r²SCAN + T-matrix and Boltzmann transport gives an In-on-C substitution (InC) in 4H-SiC (4H, C(h) site, charge state +1, 2 unpaired electrons, free-carrier scattering neglected, defect concentration 1×10²⁰ cm⁻³, directionally averaged) (remark: this method missed its lab check on dopants that give free carriers; the defect's scattering is probably a little low; leaves out scattering by the defect's spin or reorientation) a κ$_L$ (300 K, boundary MFP 20 nm) of 22.0 W/mK, a κ$_L$ (300 K, boundary MFP 100 nm) of 41.6 W/mK and a κ$_L$ (300 K, boundary MFP 1000 nm) of 62.2 W/mK. r²SCAN + T-matrix and Boltzmann transport gives B on Al's site in wurtzite AlN in P63mc (neutral, 1e20 defects/cm³, averaged over directions) (remark: this method missed its lab check) a κ$_L$ (300 K, boundary MFP 20 nm) of 31.6 W/mK, a κ$_L$ (300 K, boundary MFP 100 nm) of 77.4 W/mK and a κ$_L$ (300 K, boundary MFP 1000 nm) of 162 W/mK. PBEsol (partly with r²SCAN force constants) + T-matrix and Boltzmann transport predicts that Ir at a substitutional site (IrC) in cubic diamond (C) (q = +1, no scattering by free electrons or holes) (remark: the same calculation in r2SCAN missed its lab check on dopants that give free carriers; from a small supercell, whose images affect the defect strongly) has a phonon thermal conductivity at room temperature and a defect density of 1 × 10¹⁷ cm⁻³ of 2280 W/mK, a phononic thermal conductivity at room temperature with 1 × 10¹⁸ defects per cubic centimeter of 2120 W/mK, a lattice thermal conductivity at room temperature for a defect concentration of 1 × 10¹⁹ cm⁻³ of 1470 W/mK and a lattice contribution to the thermal conductivity at room temperature with 1 × 10²⁰ defects per cm³ of 478 W/mK. r²SCAN + T-matrix and Boltzmann transport gives a Co-on-In substitution (CoIn) in ZnInGaO$_4$ in R3m, No. 160 (ordered structure, neutral charge state, defect concentration 1×10²⁰ cm⁻³) (remark: this method missed its lab check; the real, disordered material conducts heat much less well) a 300 K lattice thermal conductivity k$_{⊥c}$ of 25.1 W/mK and a lattice thermal conductivity along the c axis at room temperature of 18.8 W/mK. r²SCAN + T-matrix and Boltzmann transport predicts that K on Al's site in alpha-Al2O3 in R-3c (charge -2, K relaxed off the site, no free-carrier scattering, 1e20 defects/cm³, averaged over directions) (remark: this method missed its lab check on dopants that give free carriers; the defect's scattering is probably a little low) has a lattice thermal conductivity at room temperature with defect scattering from force-constant changes only of 30.3 W/mK.